First-principles data

formula & symmetry & system & method & result \\
\hline
ordered HgS0.5Te0.5 & P3m1 & - & GGA-PBEsol & a 4.381 Å; cell parameter along the c axis 7.203 Å; mass density 7.777 g/cm^3; mean nearest-neighbour distance 2.620 Å; Hg–neighbour distance averaged over the 4 closest atoms 2.694 Å \\
Sc2InN3 & P-3m1 & - & GGA-PBEsol & a 3.216 Å; cell parameter along the c axis 15.53 Å \\
zinc blende boron phosphide & - & germanium dopant on a phosphorus site, 1 in 27 & GGA-PBEsol & a 4.530 Å; average distance from the impurity site to the 4 nearest atoms 2.044 Å; relative change in volume per atom 0.574 % \\
SnSSe & P3m1 & antimony dopant on a selenium site, under -1.2% of biaxial strain in the (0001) plane, 1 in 9 & PBE+D3(BJ) & a 3.710 Å; cell parameter along the c axis 5.975 Å; average distance from the impurity site to the 3 nearest atoms 2.918 Å; relative change in volume per atom 0.318 % \\
epsilon-triiron nitride & - & oxygen dopant on a nitrogen site, 1 in 6 & GGA-PBEsol & a 4.598 Å; cell parameter along the c axis 4.263 Å; average distance from the impurity site to the 6 nearest atoms 1.938 Å; relative change in volume per atom 0.919 % \\
tetragonal NiZn & - & iron dopant on a nickel site, 12.5% Fe & GGA-PBEsol & a 2.671 Å; cell parameter along the c axis 3.245 Å; average distance from the impurity site to the 12 nearest atoms 2.554 Å; relative change in volume per atom 0.712 % \\
Pb4GeSeTe4 & R3m & - & GGA-PBEsol & a 4.416 Å; cell parameter along the c axis 54.63 Å; mass density 8.050 g/cm^3; mean nearest-neighbour distance 3.073 Å; minimum nearest-neighbour distance 2.949 Å \\
PtPdGeSi & Pmn21 & - & r²SCAN & a 3.589 Å; lattice constant b 5.724 Å; cell parameter along the c axis 6.092 Å \\
BaCu2Ga & R-3m & Ge substituting for Ga, 12.5% Ge & GGA-PBE & a 4.333 Å; cell parameter along the c axis 17.00 Å; average distance from the impurity site to the 6 nearest atoms 2.527 Å; relative change in volume per atom -0.377 % \\
MoGeSi & I4mm & - & GGA-PBE & a 3.275 Å; cell parameter along the c axis 8.081 Å \\
Mg6S2Se3Te & P3m1 & chlorine dopant on a sulfur site (site 1 of 2), 1 in 6 & GGA-PBEsol & a 4.223 Å; cell parameter along the c axis 20.54 Å; average distance from the impurity site to the 4 nearest atoms 2.676 Å; relative change in volume per atom 1.799 % \\
CuGaAl & - & (110) surface slab, about 8 Å thick & GGA-PBEsol & a 4.053 Å; lattice constant b 5.732 Å; mean nearest-neighbour distance 2.486 Å; out-of-plane distance between the outermost atoms 6.270 Å \\
ZrSnSe4 & I-4 & - & GGA-PBEsol & a 5.755 Å; cell parameter along the c axis 10.92 Å; mass density 4.830 g/cm^3; mean nearest-neighbour distance 2.537 Å; Zr–neighbour distance averaged over the 4 closest atoms 2.534 Å \\
CdSnS3 & R-3 & indium dopant on a cadmium site, 1 in 6 & GGA-PBE & a 6.644 Å; cell parameter along the c axis 18.11 Å; average distance from the impurity site to the 3 nearest atoms 2.608 Å; relative change in volume per atom 0.903 % \\
In5GaAs6 & Pm & selenium dopant on an arsenic site (site 4 of 6), 8.33% Se & GGA-PBE & a 7.543 Å; lattice constant b 4.345 Å; cell parameter along the c axis 10.63 Å; average distance from the impurity site to the 4 nearest atoms 2.771 Å; relative change in volume per atom 1.357 % \\
ordered Zr0.5Ti0.5Cl3 & P-31m & selenium dopant on a chlorine site, 5.56% Se & PBE+D3(BJ) & a 6.290 Å; cell parameter along the c axis 5.900 Å; average distance from the impurity site to the 2 nearest atoms 2.485 Å; relative change in volume per atom 0.860 % \\